Simulation summary

amorphous InGaZnO4, Zn atom (neighbours O at 1.92, 2.00 and 2.08 Å; H at 1.69 Å; nearest metal Ga at 2.99 Å; 1.69 Å from the defect) at an O vacancy holding two H (charge 0; as two H on metals; the missing O was bonded to 1 Ga and 2 Zn; nearest metals Zn at 1.5 Å, Zn at 2.7 Å, Zn at 2.8 Å, Zn at 3.5 Å and Ga at 3.5 Å) | DFT-r2SCAN (remark: such values missed their lab check; a learned potential made the glass; the structure isn't a minimum in HSE06; includes a lasting rearrangement of the glass) | C_Q(⁶⁷Zn) 19.9 MHz | asymmetry ηQ of the quadrupole coupling tensor 0.57
amorphous In-Ga-Zn oxide (In:Ga:Zn = 1:3:2), Zn atom (bonded to 6 O; to 4 O without the defect; 3.70 Å from the defect) at an O vacancy (charge +2; the missing O was bonded to 1 In, 1 Ga and 1 Zn; nearest metals Zn at 1.7 Å, Ga at 2.0 Å, In at 2.3 Å, Ga at 2.6 Å and Ga at 2.8 Å) | DFT-r2SCAN (remark: such values missed their lab check; a learned potential made the glass) | C_Q(⁶⁷Zn) 22.7 MHz | asymmetry ηQ of the quadrupole coupling tensor 0.76
amorphous 4:2:3 indium-gallium-zinc oxide, Zn atom (bonded to 4 O; to 3 O without the defect; 3.88 Å from the defect) at an O vacancy holding one H (charge -1; as H on metal; the missing O was bonded to 2 In and 2 Zn; nearest metals Zn at 1.8 Å, Zn at 1.9 Å, In at 2.1 Å, In at 2.5 Å and Zn at 3.6 Å) | DFT-r2SCAN (remark: such values missed their lab check; a learned potential made the glass; it may ionize in a larger cell; metals trap two of the electrons, and in HSE06 such forms are almost never as stable as charge +1) | C_Q(⁶⁷Zn) 20.7 MHz | asymmetry ηQ of the quadrupole coupling tensor 0.35
amorphous 1:1:4 indium-gallium-zinc oxide, Zn atom (bonded to 4 O; 3.97 Å from the defect) at an O vacancy holding two H (charge 0; as two H on metals; the missing O was bonded to 4 Zn; nearest metals Zn at 1.9 Å, Zn at 2.0 Å, Zn at 2.1 Å, Zn at 2.1 Å and Zn at 3.7 Å) | DFT-r2SCAN (remark: such values missed their lab check; a learned potential made the glass; includes a lasting rearrangement of the glass) | C_Q(⁶⁷Zn) 25.2 MHz | asymmetry ηQ of the quadrupole coupling tensor 0.65
amorphous In-Ga-Zn oxide (In:Ga:Zn = 5:1:6), Zn atom (bonded to 4 O at 1.87 to 2.03 Å), defect-free, quenched sample 3 | LAK on r2SCAN geometries (remark: such values missed their lab check; a learned potential made the glass) | C_Q(⁶⁷Zn) -19.9 MHz
amorphous In-Zn mixed oxide with a molar In-to-Zn ratio of 1:3, Zn atom (bonded to 4 O at 1.98 to 2.13 Å), defect-free, quenched sample 4 | LAK on r2SCAN geometries (remark: such values missed their lab check; a learned potential made the glass) | C_Q(⁶⁷Zn) -18.4 MHz
amorphous 3:1:2 indium-gallium-zinc oxide, Zn atom (bonded to 4 O at 1.88 to 2.22 Å), defect-free, quenched sample 2 | r2SCAN with semicore states (remark: such values missed their lab check; a learned potential made the glass; the sign means little, as η is near 1) | C_Q(⁶⁷Zn) -30.9 MHz